Simulation summary

Formula & System & Theory & Remark & Top optical phonon [cm-1] \\
\hline
B1 tantalum monocarbide & +0.8% biaxial strain in the (001) plane & PET-OMAD-S (machine-learned potential) & without LO-TO splitting & 575 \\